BEEF-vdW on rescaled rev-vdW-DF2 geometries gives migration of the F atom from a deeper site toward the Si-terminated (111) surface of NiSi2 (adsorbed fluorine at 9.8 atoms per nm² (5 per cell), only the most loosely bound atom below the surface, moving from its most favorable site between 2.58 and 5.16 Å deep to the most favorable one at most 2.58 Å deep) (remark: not checked against measurements; a whole plane shifted sideways, so it may depend on the slab's size; not the effective barrier, as the route passes a lower minimum that would trap the atom) an energy of the saddle point relative to the starting site, without zero-point energy of 0.56 eV.